Calculated properties

AgO (P2_1/c, #14) by r2SCAN → distance to the next valence band 0.00 eV
LiLa4AgO8 (Cmmm, #65) by r2SCAN → distance to the next valence band 0.00 eV